First-principles data

Formula; Space group; Method; Crystal density [g/cm^3]; Mean NN distance [angstrom]; a [angstrom]; c-axis length [angstrom]; Mean first-shell distance ⟨R⟩ for the Sb site [angstrom]
SrPdSb3; I4mm, no. 107; DFT-r2SCAN; 6.781; 2.853; 5.279; 9.829; 2.753